SnGe3Te4 in R3m was studied in r2SCAN+rVV10, where its formation energy per atom equals -0.09 eV/atom. FeMn$_{3}$Si$_{4}$ in R3, No. 146 was studied in r2SCAN, where its net magnetic moment μ equals 0.90 Bohr magnetons per atom.